| Formula | Space group | Case | Functional | Remark | Result |
|---|---|---|---|---|---|
| 4H-SiC | P63mc | Mn on C's site, 4H polytype, quasi-cubic (k) C site, charge +1, 2 unpaired electrons, Mn relaxed off the site, like an interstitial beside a vacancy, no free-carrier scattering, 1e20 defects/cm³ | HSE06 (partly with r²SCAN force constants) + T-matrix and Boltzmann transport | the same calculation in r2SCAN missed its lab check on dopants that give free carriers; the defect's scattering is probably a little low; leaves out scattering by the defect's spin or reorientation; from a small supercell, whose images affect the defect strongly | average phonon-defect scattering rate at 2 THz 0.71 ns⁻¹; average phonon-defect scattering rate at 3 THz 5.5 ns⁻¹; average phonon-defect scattering rate at 4 THz 59 ns⁻¹; average phonon-defect scattering rate at 6 THz 180 ns⁻¹; average phonon-defect scattering rate at 8 THz 200 ns⁻¹; average phonon-defect scattering rate at 12 THz 150 ns⁻¹ |
| monoclinic HfO2 | P21/c | arsenic on the hafnium site, charge +1, no free-carrier scattering, 1e20 defects/cm³ | r²SCAN + T-matrix and Boltzmann transport | this method missed its lab check on dopants that give free carriers; the defect's scattering is probably a little low; the host's anharmonic force constants fit less well than usual | average phonon-defect scattering rate at 1.5 THz 2.3 ns⁻¹; average phonon-defect scattering rate at 2 THz 9.0 ns⁻¹; average phonon-defect scattering rate at 3 THz 59 ns⁻¹; average phonon-defect scattering rate at 4 THz 72 ns⁻¹; average phonon-defect scattering rate at 6 THz 85 ns⁻¹; average phonon-defect scattering rate at 8 THz 150 ns⁻¹ |